Computed values

(0001)-oriented beta-Si$_3$N$_4$ with surface concentrations of 6.0 NH$_2$/nm2 and 6.0 NH/nm2, reaction Si-N-H* + AlCl3 → Si-N-AlCl2* + HCl (next cycle's ligand exchange; following N-H* + SiCl4 → N-SiCl3* + HCl and then N-SiCl3* + NH3 → N-SiCl2(NH2)* + HCl and then N-SiCl2(NH2)* + NH3 → N-SiCl(NH2)2* + HCl and then N-SiCl(NH2)2* + NH3 → N-Si(NH2)3* + HCl; the grafted Si is bonded to one NH of the surface), periodic cell with a 1.50 nm² cross section by r2SCAN+rVV10 → zero-point correction to the activation barrier (from the adsorbed state) -0.08 eV, zero-point correction to the transition-state energy (relative to the separated reactants) -0.01 eV, zero-point correction to the adsorption energy before reaction 0.07 eV, zero-point correction to the reaction energy (from the separated reactants to the separated products) -0.13 eV
pristine (110) facet of rutile-phase GeO$_2$, etch step *GeF + HF(g) → *GeF-F + H (on 1 O) (HF splitting its H-F bond; once the site has reacted with 1 HF), periodic slab with a lateral area of 1.07 nm² by r2SCAN+rVV10 (remark: other bonds change too; sensitive to the slab's thickness) → zero-point correction to the activation barrier (from the adsorbed state) -0.04 eV, zero-point correction to the transition-state energy (relative to the separated reactants) 0.05 eV, zero-point correction to the reaction energy (from the separated reactants to the product) 0.10 eV
clean GaAs(110), reaction As(CH3)3(g) → As(CH3)2* + CH3* (dissociative adsorption; As(CH3)2 goes to the As atom and CH3 to the Ga atom) at two bonded surface atoms (bare Ga and bare As), 1.35 nm² cell by r2SCAN+rVV10 → zero-point correction to the activation barrier (from the adsorbed state) -0.10 eV, zero-point correction to the transition-state energy (relative to the separated reactants) -0.03 eV, zero-point correction to the adsorption energy before reaction 0.06 eV, zero-point correction to the reaction energy (from the separated reactants to the product) 0.00 eV
(2×1) Si$_{0.5}$Ge$_{0.5}$(100) with one hydrogen atom chemisorbed on each atom of the surface dimers, etch step (*Ge)(*Si)(*SiH)GeF + HF(g) + H2O(g) → (*Si)(*SiH)GeF2 + *GeH + H2O(g) (HF breaking the Ge-Ge back bond, with H2O as the proton's relay), Ge bound before reaction to one F (1.77 Å), two Si (2.40 and 2.47 Å) and another Ge (2.44 Å), of which the 2.44 Å bond breaks, 1.22 nm² in-plane cell by r2SCAN+rVV10 (remark: one random arrangement of the alloy) → zero-point correction to the activation barrier (from the adsorbed state) -0.13 eV, zero-point correction to the transition-state energy (relative to the separated reactants) 0.04 eV, zero-point correction to the co-adsorption energy of both molecules before reaction 0.17 eV, zero-point correction to the reaction energy (from the separated reactants to the separated products) 0.00 eV
GaAs(110) clean surface, reaction PH3(g) → PH2* + H* (dissociative adsorption; PH2 goes to the Ga atom and H to the P atom) at two bonded surface atoms (bare Ga and bare P), 1.35 nm² slab cell by r2SCAN+rVV10 → zero-point correction to the activation barrier (from the adsorbed state) -0.11 eV, zero-point correction to the transition-state energy (relative to the separated reactants) -0.03 eV, zero-point correction to the adsorption energy before reaction 0.07 eV, zero-point correction to the reaction energy (from the separated reactants to the product) 0.05 eV
Si(110), with one H on each top Si atom, etch step Cl2(g) → Cl (held as an anion, near the surface but with no covalent bond to it) + Cl (on the site's neighbour Si), with the surface's Si-Si parted, and Si-H formed (the first reaction of Cl2 near the Si-Si chain bond of (*Si)(*SiH)2SiH), 1.25 nm² cell by r2SCAN+rVV10 → zero-point correction to the activation barrier (from the adsorbed state) -0.05 eV, zero-point correction to the transition-state energy (relative to the separated reactants) -0.04 eV, zero-point correction to the adsorption energy before reaction 0.01 eV
α-quartz SiO2(0001) with 9.7 geminal silanols per nm², etch step (*O)2SiF2 + HCl(g) + NH3(g) → (*O)SiClF2 + *OH + NH3(g) (HCl breaking the Si-O back bond, with NH3 as the proton's relay), 1.44 nm² cell by r2SCAN+rVV10 (remark: a proton is already shared or passed in the adsorbed state; the saddle covers only a later part of the step) → zero-point correction to the activation barrier (from the adsorbed state) -0.06 eV
otherwise adsorbate-free GaP(110) surface, reaction In(CH3)2* → InCH3* + CH3* (decomposition of an adsorbed fragment; the group's CH3 moves to a surface Ga atom that is three or more bonds from its site, and its In atom bonds to a surface Ga atom that is three or more bonds from its site) at two bonded surface atoms (Ga-CH3 and P-In(CH3)2), 1.25 nm² slab cell by r2SCAN+rVV10 → zero-point correction to the activation barrier 0.00 eV, zero-point correction to the reaction energy 0.01 eV
fluorinated m-HfO$_2$($\bar{1}$11), F areal density 18.3 × 10¹⁴ cm⁻², ligand transfer F* + Al(CH3)3 → CH3* + AlF(CH3)2, which hands CH3 to a top Hf atom (originally bonded to 5 F and 3 O; already with 2 CH3 in place of as many F), lateral cell area of 1.31 nm² by r2SCAN+rVV10 (remark: the saddle covers only part of the step; the starting surface has a lower form; the surface is metastable, as it has a lower form) → zero-point correction to the activation barrier (from the adsorbed state) 0.04 eV, zero-point correction to the transition-state energy (relative to the separated reactants) 0.08 eV
otherwise clean AlN(10-10), reaction GaCl3(g) + NH2* → NH(GaCl2)* + HCl(g) (exchange with a surface group; the two bonds swap partners) at a surface Al atom, a neighbouring N bears H, 1.23 nm² cell by r2SCAN+rVV10 (remark: the reference surface relaxed to a lower form; the saddle covers only part of the step; the surface rearranged as it relaxed) → zero-point correction to the activation barrier (from the adsorbed state) -0.19 eV, zero-point correction to the transition-state energy (relative to the separated reactants) -0.15 eV
otherwise clean Ge(001)-(2×1) surface, reaction AsH* → As* + H* (decomposition of an adsorbed fragment; the group's H moves to a surface Ge atom that is two bonds from its site) bridging the two atoms of one dimer (Ge and Ge), 2.56 nm² slab cell by r2SCAN+rVV10 → zero-point correction to the activation barrier -0.07 eV, zero-point correction to the reaction energy -0.01 eV
HfF$_4$(100) facet, ligand transfer F* + WCl6 → Cl* + WFCl5, which hands Cl to a top Hf atom (originally bonded to 6 F), lateral cell area of 1.52 nm² by r2SCAN+rVV10 → zero-point correction to the activation barrier (from the adsorbed state) 0.00 eV, zero-point correction to the transition-state energy (relative to the separated reactants) 0.03 eV, zero-point correction to the adsorption energy before reaction 0.03 eV, zero-point correction to the reaction energy (from the separated reactants to the separated products) 0.00 eV
amorphous Ta$_2$O$_5$ with an OH coverage of 4.7 nm⁻², etch step *Ta + *OH + HCl(g) → *Ta-Cl + H2O(g) (HCl turning OH into H2O), lateral cell area of 1.27 nm² by r2SCAN+rVV10 (remark: one patch of a glass that a learned potential made; the saddle covers only a later part of the step; the surface is metastable, as it has a lower form) → zero-point correction to the activation barrier (from the start of the path) 0.05 eV, zero-point correction to the transition-state energy (relative to the separated reactants) 0.17 eV
GaN(10$\bar{1}$0) passivated with one NH$_2$ group per top-layer Ga and one H atom per top-layer N, reaction N-GaMe2* + NH3 + NH3 → N-GaMe(NH2)* + CH4 + NH3 (co-reactant's ligand exchange; following N-H* + GaMe3 → N-GaMe2* + CH4; the grafted Ga is bonded to one N and one NH2 of the surface), periodic cell with a 0.99 nm² cross section by r2SCAN+rVV10 → zero-point correction to the activation barrier (from the adsorbed state) -0.10 eV, zero-point correction to the transition-state energy (relative to the separated reactants) 0.05 eV, zero-point correction to the co-adsorption energy of both molecules before reaction 0.15 eV, zero-point correction to the reaction energy (from the separated reactants to the separated products) -0.01 eV
hydroxylated ZnO(10$\bar{1}$0) (wurtzite) with 3.0 terminal OH, 3.0 bridging OH and 3.0 H$_2$O per square nanometre, reaction O-H* + Sn(NMe2)4 → O-Sn(NMe2)3* + HNMe2 (first ligand exchange), 1.34 nm² slab cell by r2SCAN+rVV10 → zero-point correction to the activation barrier (from the adsorbed state) -0.03 eV, zero-point correction to the transition-state energy (relative to the separated reactants) -0.03 eV, zero-point correction to the adsorption energy before reaction 0.00 eV, zero-point correction to the reaction energy (from the separated reactants to the separated products) 0.00 eV
unmodified (001) face of monoclinic-phase ZrO$_2$, etch step CH2F2(g) → CH2F (on 1 O and 1 Zr) + F (on 2 Zr), with the surface's Zr-O parted (CH2F2 breaking its C-F bond), lateral cell area of 1.07 nm² by r2SCAN+rVV10 (remark: the surface is metastable, as it has a lower form) → zero-point correction to the activation barrier (from the adsorbed state) -0.08 eV, zero-point correction to the transition-state energy (relative to the separated reactants) -0.04 eV, zero-point correction to the adsorption energy before reaction 0.04 eV, zero-point correction to the reaction energy (from the separated reactants to the product) 0.05 eV
Ru(10$\bar{1}$0) with a terrace Cl density of 6.5 per nm², etch step *RuCl3 + *Cl → RuCl4(g) (the Ru is an adatom, and takes Cl from the terrace), lateral cell area of 0.92 nm² by r2SCAN+rVV10 (remark: its electronic state is in doubt; r2SCAN+rVV10's magnetism here may be an artefact) → zero-point correction to the activation barrier -0.01 eV
bare W(110) surface, reaction WCl5 → WCl4* + Cl* (dissociative adsorption), 1.13 nm² slab cell by r2SCAN+rVV10 → zero-point correction to the activation barrier (from the adsorbed state) 0.00 eV, zero-point correction to the transition-state energy (relative to the separated reactants) 0.02 eV, zero-point correction to the adsorption energy before reaction 0.02 eV, zero-point correction to the reaction energy (from the separated reactants to the product) 0.02 eV
bare GaN(10$\bar{1}$0) slab with one Sc replacing the nearest like top-layer atom that is not bonded to the active site, reaction Ga(CH3)3(g) → Ga(CH3)2* + CH3* (dissociative adsorption; Ga(CH3)2 goes to the N atom and CH3 to the Ga atom) at two bonded surface atoms (bare Ga and bare N), 1.32 nm² slab cell by r2SCAN+rVV10 → zero-point correction to the activation barrier (from the adsorbed state) 0.00 eV, zero-point correction to the transition-state energy (relative to the separated reactants) 0.05 eV, zero-point correction to the adsorption energy before reaction 0.05 eV, zero-point correction to the reaction energy (from the separated reactants to the product) 0.06 eV
bare Al(111) surface, reaction N2H4 → NH2* + NH2* (dissociative adsorption), 1.10 nm² slab cell by r2SCAN+rVV10 (remark: a structure isn't fully relaxed) → zero-point correction to the activation barrier (from the adsorbed state) -0.11 eV, zero-point correction to the transition-state energy (relative to the separated reactants) -0.04 eV
α-Al$_2$O$_3$(0001) slab with a fluorinated surface holding 10.2 F per nm², ligand transfer F* + CCl4 → Cl* + CFCl3, which hands Cl to a top Al atom (originally bonded to 2 O and 2 F), lateral cell area of 1.37 nm² by r2SCAN+rVV10 (remark: the starting site has a lower form) → zero-point correction to the activation barrier (from the adsorbed state) -0.02 eV, zero-point correction to the transition-state energy (relative to the separated reactants) 0.00 eV, zero-point correction to the adsorption energy before reaction 0.02 eV, zero-point correction to the reaction energy (from the separated reactants to the separated products) 0.02 eV
bare Co(0001) surface, reaction Cu(acac)2 → Cu(acac)* + acac* (dissociative adsorption), 0.84 nm² slab cell by r2SCAN+rVV10 (remark: crowded by its periodic images; the saddle covers only a later part of the step) → zero-point correction to the activation barrier (from the adsorbed state) -0.08 eV, zero-point correction to the transition-state energy (relative to the separated reactants) -0.13 eV
Ta(110) with 4.9 Cl per nm² on its terrace, etch step *TaOCl + *Cl → TaOCl2(g) (the Ta is an adatom, and takes Cl from the terrace), 1.23 nm² cell by r2SCAN+rVV10 → zero-point correction to the activation barrier -0.01 eV
monolayer h-BN, reaction H2O → OH* + H* (dissociative adsorption), 1.35 nm² cell by r2SCAN+rVV10 → zero-point correction to the activation barrier (from the adsorbed state) -0.04 eV, zero-point correction to the transition-state energy (relative to the separated reactants) -0.01 eV, zero-point correction to the adsorption energy before reaction 0.03 eV, zero-point correction to the reaction energy (from the separated reactants to the product) 0.10 eV